Calculated properties

| crystal | functional | H(products) − H(reactants) at 298 K [kJ/mol] |
|---|---|---|
| the gas-phase abstraction AlH(CH3)2 + CH3 → AlH(CH2)(CH3) + CH4 | PW6B95-D3(BJ)//ωB97X-D3(BJ) | -30.4 |